Calculated properties

Calculations on monoclinic Rb$_{5}$NpO$_{6}$ in C2/m with r2SCAN yield a splitting of the top two valence bands of 0.00 eV.
With r2SCAN+rVV10, we obtain for tetragonal Cs$_{3}$Pb$_{2}$Cl$_{7}$ in I4/mmm a splitting of the top two valence bands of 0.34 eV.
Calculations on tetragonal SnS in P4/m with r2SCAN+rVV10 yield a splitting of the top two valence bands of 0.42 eV.
Calculations on monoclinic C$_{8}$H$_{7}$NO$_{3}$ in Pc with r2SCAN+rVV10 yield a splitting of the top two valence bands of 0.00 eV.